First-principles data

Mg<sub>5</sub>PdZn<sub>2</sub> in No. 69
functional: HSE06 hybrid DFT
mean density of states in a window of roughly ±0.4 eV centred on E<sub>F</sub>: 0.264 states/eV per atom

Ta<sub>2</sub>Ti<sub>3</sub>Pt<sub>3</sub> in No. 65
functional: rVV10
mean density of states in a window of roughly ±0.4 eV centred on E<sub>F</sub>: 1.039 states/eV per atom

InTe-II
functional: HSE06 hybrid DFT
mean density of states in a window of roughly ±0.4 eV centred on E<sub>F</sub>: 0.400 states/eV per atom

LaPtIn3 in I4mm, Sn substituting for In (9-fold site), 1 in 15
functional: HSE06 hybrid DFT
mean density of states in a window of roughly ±0.4 eV centred on E<sub>F</sub>: 0.376 states/eV per atom

Ti<sub>3</sub>S<sub>4</sub>Se<sub>2</sub> in No. 156, point defect P<sub>Se</sub> (site 2 of 2), substitution level 1/8
functional: HSE06+D3(BJ)
mean density of states in a window of roughly ±0.4 eV centred on E<sub>F</sub>: 0.121 states/eV per atom

BaPt<sub>2</sub>As<sub>2</sub> in No. 139, point defect Ge<sub>As</sub>, substitution level 1/10
functional: r2SCAN meta-GGA
mean density of states in a window of roughly ±0.4 eV centred on E<sub>F</sub>: 0.422 states/eV per atom

V<sub>4</sub>CP<sub>2</sub>N in No. 164, neutral point defect Vac<sub>N</sub>, 32-atom host supercell
functional: HSE06 hybrid DFT
mean density of states in a window of roughly ±0.4 eV centred on E<sub>F</sub>: 0.368 states/eV per atom

Hf<sub>6</sub>SiBi<sub>2</sub> in No. 157
functional: OFR2
mean density of states in a window of roughly ±0.4 eV centred on E<sub>F</sub>: 0.576 states/eV per atom

PtPdTe3Se, sheet
functional: HSE06 hybrid DFT
mean density of states in a window of roughly ±0.4 eV centred on E<sub>F</sub>: 0.393 states/eV per atom

Mn3Si in Fm-3m, Re substituting for Mn (next to 4 Mn and 4 Si), 1 in 24
functional: MS0
mean density of states in a window of roughly ±0.4 eV centred on E<sub>F</sub>: 0.441 states/eV per atom
DOS spin polarization near E<sub>F</sub>: -83.79 %
M<sub>tot</sub> per cell: 24 μB
largest atomic spin magnetic moment: 1.556 μB

1T-HfTe2 in P-3m1, S substituting for Te, 1 in 18
functional: rVV10
mean density of states in a window of roughly ±0.4 eV centred on E<sub>F</sub>: 0.258 states/eV per atom

YCuIn in P31m
functional: DFT (PBEsol)
mean density of states in a window of roughly ±0.4 eV centred on E<sub>F</sub>: 0.477 states/eV per atom

NbBSe in R-3m
functional: r²SCAN+D3(BJ)
remark: doubtful
mean density of states in a window of roughly ±0.4 eV centred on E<sub>F</sub>: 0.181 states/eV per atom

Ni<sub>6</sub>InSb in No. 187, neutral point defect V<sub>Ni</sub> (site 2 of 2), 24-atom host supercell
functional: HSEsol
mean density of states in a window of roughly ±0.4 eV centred on E<sub>F</sub>: 0.469 states/eV per atom

FeCo<sub>3</sub>Pt<sub>2</sub>Ni<sub>6</sub> in No. 71
functional: DFT (PBEsol)
mean density of states in a window of roughly ±0.4 eV centred on E<sub>F</sub>: 1.172 states/eV per atom
DOS spin polarization near E<sub>F</sub>: -57.61 %
largest atomic spin magnetic moment: 2.780 μB
mixing energy relative to FePt<sub>5</sub>Ni<sub>6</sub> and FeCo<sub>5</sub>Ni<sub>6</sub> in the Immm structure: 1.223 meV per atom

TaNiSi in No. 166, point defect Ge<sub>Si</sub>, substitution level 1/8
functional: r²SCAN+SOC
mean density of states in a window of roughly ±0.4 eV centred on E<sub>F</sub>: 0.506 states/eV per atom